Simulation summary

- (SF6)(F2) (P-1, no. 2), (012)-oriented surface: r²SCAN+rVV10 surface energy 0.09 J/m²
- cesium strontium fluoride (Cs2SrF4) (Pbam, no. 55): r²SCAN volume 23.9 Å³ per atom
- silver fluoride (Ag3F2) (Im-3m, no. 229): r²SCAN+rVV10 bulk modulus 70 GPa
- Mg6CdMnGa8Al8O32 (P1): r²SCAN (remark: the magnetic order is undecided) net magnetic moment 0.09 μB per atom
- GdZn6Sn5Sb2As9S (P1, no. 1): r²SCANh net magnetic moment 0.29 μB per atom
- Mg3TeSe2 (Cc, no. 9), substitutional Li on the Mg site: the study of a defect (r²SCAN+rVV10, against HSE06's band edges, with one trapped carrier's self-interaction removed) defect's formation energy in mid-gap, under the growth that favours it 0.49 eV
- CdSc22TcSe24S24 (P1, no. 1): r²SCAN density 4.12 g/cm³, energy above competing phases 99 meV/atom, cohesive energy 4.74 eV/atom
- strontium vanadium oxide (Sr5V3O13) (P-6, no. 174): r²SCAN+rVV10 hole self-trapping energy 1.16 eV, depth of the self-trapped hole's level 2.17 eV